First-principles data

optB86b-vdW gives a CaGaGeH(112̄0) slab (space group P3m1) (6.2 Å film) a conduction band minimum below the vacuum level of 3.89 eV. rSCAN predicts that an alpha-quartz SiO₂(0001) slab (space group P3₂21) (5.5 Å film) has a conduction band minimum below the vacuum level of 4.56 eV. When SiO2 (phase not stated) is measured, the electron affinity is 0.9 eV. revPBE+D3 predicts that a (0001) film of MgSnO3 (about 10 Å thick) has a conduction band minimum below the vacuum level of 2.93 eV. LDA gives a free-standing 2D crystal of WMoS₂Se₂ (space group Cm) (1 layer) a conduction band minimum below the vacuum level of 4.03 eV. PBE predicts that the (100) surface of In4GaAs5 (space group Imm2) (6.5 Å film) has a conduction band minimum below the vacuum level of 4.39 eV. HSE03 gives an AlBiO₃(112̄0) slab (space group R3̄) (10.1 Å film) a conduction band minimum below the vacuum level of 3.01 eV. r2SCAN predicts that a Mg₃ZnO₄(110) slab (space group P4/mmm) (4.2 Å film) has a conduction band minimum below the vacuum level of 2.13 eV. PBE0@PBE gives a wurtzite ZnS(101̄0) slab (space group P6₃mc) (16.7 Å film) a conduction band minimum below the vacuum level of 3.20 eV. Experimentally, ZnS (phase not stated) has an electron affinity of 3.9 eV (300 K). HSE06@PBE predicts that a 3R-AgAlO₂(112̄0) slab (4.3 Å film) has a conduction band minimum below the vacuum level of 3.38 eV. HSE06@PBE predicts that the (11-20) surface of TlBiSeTe (space group R3m) (6.6 Å film) has a conduction band minimum below the vacuum level of 4.01 eV. HSE06@PBE predicts that a free-standing 2D crystal of Mo₂S₃Se (space group Cm) (4 layers) (remark: doubtful) has a conduction band minimum below the vacuum level of 5.02 eV. PBEsol+D3(BJ) predicts that a free-standing 2D crystal of Mg₂CaCl₆ (space group C2/m) (2 layers) has a conduction band minimum below the vacuum level of 3.02 eV. rev-vdW-DF2 predicts that a neutral Te monovacancy (VTe) (site 7 of 9) in a sheet of Bi₅SbTe₉ (30-atom cell) (remark: doubtful) has a conduction band minimum below the vacuum level of 4.46 eV. PBE0@PBE gives Se on the N site (SeN) in a sheet of BN (1 in 16) (remark: doubtful) a conduction band minimum below the vacuum level of 1.73 eV. HSE06@PBE predicts that a MgCdS₂(110) slab (space group P4/mmm) (15.9 Å film) has a conduction band minimum below the vacuum level of 4.26 eV. revPBE predicts that a CsRbSnF₆(112̄0) slab (space group P3m1) (9.3 Å film) has a conduction band minimum below the vacuum level of 2.87 eV. PBE0@PBE gives a Li₂AgBr₃(010) slab (space group C2/m) (6.0 Å film) a conduction band minimum below the vacuum level of 2.64 eV. HSE06@PBE gives a free-standing 2D crystal of B₂CSe (space group R3m) (3 layers) (remark: doubtful) a conduction band minimum below the vacuum level of 3.16 eV. PW91 gives the (100) surface of MgZnTe2 (space group Pmn21) (6.7 Å film) a conduction band minimum below the vacuum level of 2.99 eV. PBE gives a zinc-blende SiGe(110) slab (5.9 Å film, hydrogen-capped) a conduction band minimum below the vacuum level of 3.20 eV. rVV10 predicts that the (100) surface of In2S2Se (space group C2) (4.9 Å film) has a conduction band minimum below the vacuum level of 5.46 eV. vdW-DF-C09 predicts that a LaTaO₄(010) slab (space group P2/c) (17.0 Å film) has a conduction band minimum below the vacuum level of 2.94 eV. PBE predicts that a CaFCl(112̄0) slab (space group P6₃/mmc) (5.9 Å film) has a conduction band minimum below the vacuum level of 1.88 eV. HSE06@PBE gives a sheet of BiSbSe2Te a conduction band minimum below the vacuum level of 4.45 eV.